crystal & space group & system & theory & remark & result & experiment \\
\hline
Ni$_{7}$IrGe$_{2}$Si$_{6}$ & Pm & neutral interstitial silicon (Si$_{i}$), 32-atom cell & GGA-PBE & - & density of electronic states g(E) within roughly 0.4 eV on either side of the Fermi level 0.308 states/eV per atom & - \\
(11$\bar{2}$0)-oriented GaScN$_{2}$ surface & P3m1 & 10.1 Å film & r²SCAN & - & average distance from each atom to its closest neighbor 1.951 Å; slab thickness d between the centres of the outermost atoms 8.680 Å; minimum interatomic distance 1.859 Å & - \\
CoMnB$_{4}$ & Pmm2 & - & GGA-PBEsol & - & average volume per atom 7.6 Å^3/atom & - \\
rosiaite-type SrSb$_{2}$O$_{6}$ & - & neutral antimony vacancy (V$_{Sb}$), 27-atom cell & GGA-PBEsol & - & total spin moment per cell 5 μB; largest atomic spin magnetic moment 0.576 μB & - \\
CdSiN2 & R3m & (11-20) surface, 9.5 Å film & SCAN & - & theoretical band gap 0.49 eV & - \\
(001)-oriented t-NbLaO$_{4}$ surface & - & 8.8 Å film & GGA-PBEsol & - & surface energy 0.76 J/m^2 & - \\
CuLaOS & P4/nmm & - & GGA-PBE & - & theoretical band gap 1.69 eV & band gap 3.1 eV (ZrCuSiAs type) \\
MnSb & P63/mmc & - & WC & - & theoretical band gap 0.00 eV & - \\
Zn$_{3}$CdMgSe$_{5}$ & R3m & - & PBE+D3 & - & average volume per atom 25.0 Å^3/atom & - \\
hexagonal NbWTe4 & P-6m2, No. 187 & neutral tungsten antisite on the niobium site, 24 atoms/cell & LDA & doubtful & density of electronic states g(E) within roughly 0.4 eV on either side of the Fermi level 0.357 states/eV per atom & - \\
(110)-oriented zinc-blende SnGe surface & - & 11.0 Å film, hydrogen-capped & GGA-PBEsol & - & E$_{vac}$ − E$_{VBM}$ 4.45 eV & - \\
Sc$_{2}$AgNaSe$_{4}$ & P4/mmm & - & PET-MAD-S 1.6 (machine-learned potential) & - & elastic stiffness coefficient c$_{44}$ 38.59 GPa; ω$_{max}$(Γ) of the simulation cell 288.6 1/cm; VRH Poisson's ratio 0.267; longitudinal wave speed c$_{L}$ in a polycrystal 5.222 km/s; speed of sound (shear waves, polycrystal) 2.943 km/s; Debye characteristic temperature from elastic data 350.4 K & - \\
(010)-oriented Ti$_{2}$SiGe surface & P$\bar{6}$m2 & 7.0 Å film & PET-OMat-S (machine-learned potential) & - & surface energy 1.37 J/m^2 & - \\
WS2 & P63/mmc & sheet, 3 layers & GGA-PBEsol & - & CBM effective mass 0.55 m_e & - \\
TiSiN$_{2}$O & P1 & neutral nitrogen vacancy (V$_{N}$) (next to 1 Si and 2 Ti), 30-atom cell, from the pure elements & LDA & - & defect formation enthalpy ΔH$_{f}$ 4.44 eV & - \\
(11$\bar{2}$0)-oriented PtFe surface & R$\bar{3}$m & 5.4 Å film & GGA-PBEsol & - & surface energy 2.30 J/m^2 & - \\